Formula; Space group; Case; Functional; Result
BaGeO3 (barium germanate); R32; -; HSE06@PBE; calculated min. direct gap 2.413 eV
RhCo; R-3m; -; DFT (PBE); "density of states N(E) averaged over approximately E_F ± 0.2 eV 1.488 states/eV per atom; average Fermi velocity 3.473 10⁵ m/s; spin polarisation near the Fermi level -32.92 %; largest atomic spin magnetic moment 1.875 Bohr magnetons; energy relative to the P-6m2 phase 27.46 meV per atom"
Rb2KNbO8; I-42m; -; DFT-LDA; calculated min. direct gap 2.932 eV
NaLaTi2O6; P4/mmm; +2% biaxial strain in the (110) plane; DFT (PBE); calculated band gap E_g 1.9 eV